Calculated properties

Compound	Symmetry	System	Method	Remark	Result
galena (PbS)	Fm-3m	(110) surface, 8.5 Å film	GGA-PBE	-	surface energy 0.2 J/m²
Cd3ZnTe4	P-43m	neutral Cd interstitial, 32-atom cell, from the pure elements	PET-OMAD-S (machine-learned potential)	-	formation energy 1.5 eV
SnSi2CGe2	P3m1	-	GGA-PBEsol	doubtful	elastic constant C44 50.09 GPa; Poisson's ratio (Hill average) 0.232; Vickers hardness (empirical estimate) 8.949 GPa; longitudinal speed of sound in a polycrystal 5.994 km/s; transverse speed of sound in a polycrystal 3.542 km/s; elastic Debye temperature 434.3 K
Sn2Ge6TeSSe6	Cm	-	optB86b-vdW	doubtful: it includes the strain energy of another functional's geometry	energy of mixing from SnGe3SSe3 and SnGe3TeSe3 in the Pm structure 6.966 meV/atom